Calculated properties

ωB97X-D3(BJ) gives gaseous BF2(OH2)⁻ (singlet, in loosely held pieces, anion of: aquadifluoroboron) a smallest B–F separation of 1.389 angstrom and a r(B-O) of 3.105 angstrom.
PBEsol predicts that the Cu_4 cluster on H-terminated 4H-SiC(0001) (one H per top-layer Si atom) (no reaction with the surface) (remark: the same calculation in r2SCAN+rVV10 missed its lab check; rests on an intact structure that is metastable against reacting with the surface; the heaped form may be barely stable, or a saddle) has an energy of the heaped or upright form less the flat-lying form of 0.31 eV.
scalar-relativistic r²SCAN gives a free pair of neutral antimony atoms (lowest-energy state found, separate α and β spatial orbitals) a twice the total spin projection (2S_z) at 0.8 Å of 2, a twice the total spin projection (2S_z) at 0.9 Å of 0.00, a twice the total spin projection (2S_z) at 1 Å of 0.00, a twice the total spin projection (2S_z) at 1.1 Å of 0.00, a twice the total spin projection (2S_z) at 1.2 Å of 0.00 and a twice the total spin projection (2S_z) at 1.3 Å of 0.00.
r²SCAN+rVV10 predicts that the reaction SiHCl2* → SiHCl* + Cl* (decomposition of an adsorbed fragment; the group's Cl moves to a surface Si atom that is three or more bonds from its site, and its Si atom bonds to a surface Si atom that is two bonds from its site) at the two atoms of one dimer (Si-SiHCl2 and Si-H) on otherwise clean silicon (001)-(2×1) surface (A = 2.36 nm² per surface cell) (remark: a state with two lone dangling bonds may have a lower, spin-polarized form) has a zero-point vibrational energy (ZPVE) correction to the reaction energy of 0.01 eV.
LDA predicts that lanthanum-doped AlN, hexagonal BN-like polymorph with planarity enforced, 16.7% cation-site doping (film constrained in plane to the (0001) net of the wurtzite phase, equibiaxial strain +2%, alloy modeled by one Al40La8N48 SQS) (remark: not checked against measurements) has a film energy relative to the wurtzite-type film of 327.7 meV per formula unit.
LAK on r²SCAN geometries gives an O atom (bonded to 2 In and 2 Ga; to 2 In and 1 Ga without the defect; 3.18 Å from the defect) at interstitial H (charge -1; as a hydroxyl; nearest metals Ga at 2.4 Å, Zn at 2.8 Å, In at 2.9 Å, Ga at 3.0 Å and Ga at 3.2 Å) in a-InGaZnO4 at a low density of 5.24 g/cm³ (remark: such values missed their lab check; a learned potential made the glass; it may ionize in a larger cell; metals trap two of the electrons, and in HSE06 such forms are almost never as stable as charge +1; includes a lasting rearrangement of the glass) a ¹⁷O NMR quadrupolar coupling parameter C_Q of 2.95 MHz.
scalar-relativistic MP2 predicts that an isolated pair of neutral Rb and Pd atoms (lowest electronic state found, head-on collision, by centre-of-mass energy) (remark: not checked against measurements) has a minimum approach distance at an energy of 1000 eV of 0.665 angstrom and a minimum approach distance at an energy of 3000 eV of 0.4715 angstrom.
r2SCAN gives wurtzite-type Al0.83Sc0.17N with lanthanum substituted on 2.08% of the cation sites (no applied stress, one SQS realization with cell contents Al39Sc8LaN48) an ε⊥^S (static, E ⊥ c) of 9.09 and a static dielectric tensor component ε33 at fixed strain of 11.35.
detailed balance with unit sticking on RPBE//rev-vdW-DF2 predicts that Si-terminated CoSi2(111) with an adsorbed Cl atom (remark: the same calculation in rev-vdW-DF2 missed its lab check on binding energies) has a log10(kd/s⁻¹) for desorption at 200 °C of -14.5, a log10(kd/s⁻¹) for desorption at 300 °C of -9.4 and a log10(kd/s⁻¹) for desorption at 400 °C of -5.9.
RPBE on r²SCAN geometries gives substitutional Re on the W site in amorphous WN (mean value over the sites sampled) (remark: not checked against measurements; a learned potential made the glass) a site-substitution energy against elemental bulk Re and W of 0.79 eV.
transition-state theory on r²SCAN+rVV10 predicts that the reaction Si-O + H2O → Si-OH + H-O of one molecule with one Si-O bond in densified amorphous SiO2 (at one 1.64 Å bond picked for a low product, with the attacked Si bonded to 4 O, and the leaving O to 2 Si at an angle of 123° to the bond) (remark: not checked against measurements; the glass is a bond-switching model; no tunnelling or back reaction) has a log10(A/s⁻¹) at 900 °C (ZPE term included in A) of 13.7.
r²SCAN+rVV10//rev-vdW-DF2 gives CH2CH* → CH2C* + H* on the Al-terminated Al3Ta(110) surface (remark: not checked against measurements) a ΔEr (each adsorbed species calculated separately) of 0.43 eV.